Crystal; Symmetry; Theory; Remark; GH [GPa]; Young's modulus (Voigt–Reuss–Hill average) [GPa]; max. Γ phonon freq. (computed cell) [1/cm]
manganese platinum selenide MnPtSe2; Pmma, No. 51; PET-OMat-S (machine-learned potential); doubtful: it relaxed to a cell whose proportions differ from the given one's by over 8%; 13.71; 37.08; 247.3